Task: estimate the r2SCAN+DMFT at 600 K with a fixed double counting, paramagnetic result for Ti6C5 (C2/m, No. 12).
Answer: paramagnet's gap by DMFT 0.0 eV, mass enhancement by DMFT 1.10, electronic heat capacity coefficient γ by DMFT, per formula unit 7.0 mJ/(mol K²), largest instantaneous local moment along one axis by DMFT 1.50 μB and paramagnet's largest lasting local moment along one axis by DMFT 0.05 μB

Q: What does PBEsol+DMFT at 600 K with a fixed double counting, paramagnetic give for CoNi5S8 (F-43m, No. 216)?
A: The paramagnet's gap by DMFT is 0.0 eV, the mass enhancement by DMFT is 1.30, the electronic heat capacity coefficient γ by DMFT, per formula unit is 24.1 mJ/(mol K²), the largest instantaneous local moment along one axis by DMFT is 1.59 μB and the paramagnet's largest lasting local moment along one axis by DMFT is 0.40 μB.

Q: What does r2SCAN+DMFT at 600 K with a fixed double counting, paramagnetic give for Ti3O4 (I4/mmm, No. 139)?
A: The paramagnet's gap by DMFT is 0.0 eV, the mass enhancement by DMFT is 1.33, the electronic heat capacity coefficient γ by DMFT, per formula unit is 6.4 mJ/(mol K²), the instantaneous local moment by DMFT is 1.406 μB and the lasting local moment by DMFT is 0.11 μB.

Task: estimate the r2SCAN+DMFT at 600 K with a fixed double counting, paramagnetic result for CaFe6Ga6 (Immm).
Answer: paramagnet's gap by DMFT 0.0 eV, largest instantaneous local moment along one axis by DMFT 2.26 μB and lasting local moment by DMFT 1.66 μB

Q: What does PBEsol+DMFT at 600 K with a fixed double counting, paramagnetic give for Sn2MnHo (Pbam, No. 55) (remark: 4f levels left out; 4f moments left out)?
A: The paramagnet's gap by DMFT is 0.0 eV, the largest instantaneous local moment along one axis by DMFT is 3.56 μB and the paramagnet's largest lasting local moment along one axis by DMFT is 3.38 μB.

Q: What does r2SCAN+DMFT at 600 K with a fixed double counting, paramagnetic give for Ga5Mn2 (P4/mbm, No. 127)?
A: The paramagnet's gap by DMFT is 0.0 eV, the largest instantaneous local moment along one axis by DMFT is 2.78 μB and the lasting local moment by DMFT is 2.19 μB.

Task: estimate the PBEsol+DMFT at 600 K with J = 0.9 eV and a fixed double counting, paramagnetic result for FeMnB2 (Amm2, No. 38) (j: 0.9, double counting: fixed, bands: pbesol, kelvin: 600).
Answer: paramagnet's gap by DMFT 0.0 eV, paramagnet's largest lasting local moment along one axis by DMFT 2.00 μB and largest instantaneous local moment along one axis by DMFT 2.68 μB

Task: estimate the r2SCAN+DMFT at 600 K with a fixed double counting, paramagnetic result for Al2Co3B2 (Cmmm, No. 65).
Answer: paramagnet's gap by DMFT 0.0 eV, mass enhancement by DMFT 1.35, electronic heat capacity coefficient γ by DMFT, per formula unit 13.2 mJ/(mol K²), largest instantaneous local moment along one axis by DMFT 1.36 μB and paramagnet's largest lasting local moment along one axis by DMFT 0.20 μB